When C15 CaAl2 in No. 227 (no grain boundaries, completely diffuse surface scattering, orientation average) is calculated with r2SCAN + a Boltzmann size-effect model (remark: not checked against measurements; its bulk resistivity comes from a calculation that missed its lab check), the thin-film resistivity at 295 K (5 nm thick) is 20.7 μΩ cm, the thin-film resistivity at 295 K (10 nm thick) is 15.4 μΩ cm, the thin-film resistivity at 295 K (20 nm thick) is 12.6 μΩ cm and the thin-film resistivity at 295 K (50 nm thick) is 10.9 μΩ cm.
When the reaction CH3C* → CH3* + C* on Si-terminated NiSi2(111) is calculated with harmonic transition-state theory on rev-vdW-DF2 (remark: this method missed its lab check on barriers; a stray imaginary mode, so a lower structure may lie near), the log10 of the forward rate constant in s⁻¹ (200 °C) is -8.9, the log10 of the forward rate constant in s⁻¹ (300 °C) is -4.9, the log10 of the forward rate constant in s⁻¹ (400 °C) is -2.1 and the log10 of the backward rate constant in s⁻¹ (300 °C, per site at unit coverages) is -2.1.
We ran r²SCAN on an O atom (bonded to 1 In, 1 Ga and 1 Zn; 2.05 Å from the defect) at interstitial H (charge +1; as a hydroxyl; nearest metals Ga at 2.4 Å, In at 2.7 Å, Ga at 2.8 Å, Zn at 2.9 Å and In at 3.5 Å) in InGaZnO4 in a low-density amorphous state at 5.53 g/cm³ (remark: such values missed their lab check; a learned potential made the glass; the sign means little, as η is near 1) and found that its quadrupole coupling C_Q of ¹⁷O is -4.00 MHz and its field-gradient asymmetry η is 0.99.
We ran LAK on r2SCAN geometries on an O atom (of a hydroxyl; neighbours Ga at 1.88 Å (which has 5 O), Ga at 2.08 Å (6 O); H at 0.968 Å; 0.97 Å from the defect) at interstitial H (charge -1; as a hydroxyl; nearest metals Ga at 2.4 Å, Ga at 2.4 Å, Ga at 2.8 Å, Ga at 3.2 Å and Ga at 3.4 Å) in amorphous Ga2O3 (remark: such values missed their lab check; a learned potential made the glass; metals trap two of the electrons, and in HSE06 such forms are almost never as stable as charge +1; includes a lasting rearrangement of the glass; the sign means little, as η is near 1) and found that its quadrupole coupling C_Q of ¹⁷O is -6.75 MHz and its field-gradient asymmetry η is 0.94.
We ran GGA-PBEsol on P21/c-phase Hf0.5Zr0.5O2 with 6.25% of cation sites Gd, 3.12% of cation sites Ge and 1.56% of O sites vacant to compensate charge (zero pressure, one Zr15Hf14Gd2GeO63 SQS) (remark: not checked against measurements) and found that its energy relative to the polar Pca21 phase is -42.3 meV per formula unit.
When Pt on Mo's site beside an adatom of H in free-standing monolayer 2H-MoS2 is calculated with HSE (remark: such sites, shapes and spins missed their lab check), the distance from the Pt atom to its nearest neighbour, S (charge 0) is 2.31 Å, the Bader charge of the Pt atom (charge 0) is 0.21 e, the distance from the H atom to its nearest neighbour, S (charge 0) is 1.35 Å, the height of the H atom above the sheet's outer atomic plane (charge 0) is 1.14 Å, the Bader charge of the H atom (charge 0) is 0.00 e and the net spin moment (charge -1) is 0.0 μB.
We ran transition-state theory on r2SCAN+rVV10 on the reaction HfI4 → HfI4* (between the inhibitors) at a full inhibitor layer of bis(dimethylamino)dimethylsilane (bound by SiMe2(NMe2)2 → SiC4H12N* + C2H6N*; 1.3 per nm²) on bare W(110) slab (at a gas pressure of 10 Pa, in a 1.48 nm² simulation cell) (remark: not checked against measurements; from a constrained structure, not a true saddle; the inhibitors move aside, over an unknown barrier; the top may be a constrained point on the way into the layer; with estimated vibrations) and found that its log10 of the net rate per site in s⁻¹, ignoring competing reactions (150 °C) is -7.0, its log10 of the net rate per site in s⁻¹, ignoring competing reactions (250 °C) is -5.8 and its log10 of the net rate per site in s⁻¹, ignoring competing reactions (350 °C) is -5.0.
When splitting of CCHCC* into CHC* + C2* on the mixed aluminum/cobalt-terminated CoAl(110) surface is calculated with optB88-vdW//rev-vdW-DF2 (remark: not checked against measurements; the program warned about an electronic state), the reaction energy (each species adsorbed separately) is 0.37 eV.
We ran B2GP-PLYP-D3(BJ)//ωB97X-D3(BJ) on the gas-phase electron-impact dissociative ionization e + BHI2 → BHI⁺ + I + 2e (remark: not checked against measurements) and found that its thermochemical threshold energy at 0 K is 10.73 eV.
We ran PBEsol on HSE06 geometries on interstitial H next to interstitial H in HfSiO4 in I41/amd (charge -1, spin 1/2, about C2 symmetry) (remark: this charge is never the stable one) and found that its net spin on all the H atoms is 0.59 electrons, its net spin on all the Hf atoms is 0.03 electrons, its net spin on all the O atoms is 0.29 electrons and its net spin on all the Si atoms is 0.08 electrons.
When the formation of PtH(SiH3)Cl2(CO)2 from PtCl2(CO)2 and SiH4 by gas-phase oxidative addition is calculated with r2SCAN-D4//ωB97X-D3(BJ) (remark: the same calculation in ωB97M-V missed its lab check on transition metals' reaction enthalpies), the reaction enthalpy at 298 K is 32.0 kJ/mol.
We ran HSE06 on r2SCAN+rVV10 geometries on HfO2 (Pbcn, SG 60) with lanthanum at 6.25% of cation sites, charge neutrality being kept by oxygen vacancies at 1.56% of oxygen sites (zero pressure, one Hf30La2O63 SQS) (remark: not checked against measurements) and found that its energy relative to the polar Pca21 phase is 17.3 meV per formula unit.
When the C_{N}–V_{N} complex in cubic boron nitride (global-minimum configuration found for each charge state) is calculated with DD-r2SCAN (remark: not checked against measurements), the relaxation volume (charge 0) is 0.9 Å³, the slope of the formation energy with tensile biaxial strain in the (001) plane (charge 0, minimum over orientations) is -45 meV/%, the slope of the formation energy with tensile biaxial strain in the (001) plane (charge 0, maximum over orientations) is -15 meV/%, the slope of the formation energy with tensile strain under uniaxial stress along [110] (charge 0, minimum over orientations) is -37 meV/% and the slope of the formation energy with tensile strain under uniaxial stress along [110] (charge 0, maximum over orientations) is -8 meV/%.
When In3Pd2 in No. 164 is calculated with PBEsol + Boltzmann transport (remark: the same calculation in r2SCAN missed its lab check), the phonon-limited resistivity at 373 K (along a) is 10.1 μΩ cm, the phonon-limited resistivity at 373 K (along c) is 15.4 μΩ cm and the phonon-limited resistivity at 373 K (averaged over directions) is 11.4 μΩ cm.
We ran HSE on wurtzite Al0.75Sc0.25N with Be on 6.25% of the cation sites and compensating vacancies on 2.08% of the N sites (stress-free, one quasi-random Al33Sc12Be3N47 cell) (remark: not checked against measurements) and found that its lattice constant a is 3.217 Å and its lattice constant c is 4.998 Å.
We ran harmonic transition-state theory on rev-vdW-DF2 on the reaction CH3NCCH2* → CH3NC* + CH2* on Si-terminated MnP-type RhSi(011) (axes b < a < c) (remark: this method missed its lab check on barriers) and found that its log10 of the forward rate constant in s⁻¹ (200 °C) is 0.0, its log10 of the forward rate constant in s⁻¹ (300 °C) is 2.3, its log10 of the forward rate constant in s⁻¹ (400 °C) is 4.0, its log10 of the backward rate constant in s⁻¹ (300 °C, per site at unit coverages) is 8.9 and its log10 of the reaction probability per collision from the gas (300 °C) is 0.0.